non-crystalline In-Ga oxide of metal composition In:Ga = 2:1, In atom (bonded to 7 O at 2.10 to 2.52 Å), quenched structure 4, no defects / HSE06 on r2SCAN geometries (remark: such values missed their lab check, which had only other elements; a learned potential made the glass) / quadrupole coupling C_Q of ¹¹⁵In -251 MHz